When Cs2 Ge1 Sn1 Sr1 Te4 [Cm, No. 8] (cell parameters taken from Cs₂SrSnGeSe₄) is calculated with GW (G0W0@r2SCAN), the calculated VBM–CBM gap is 1.52 eV.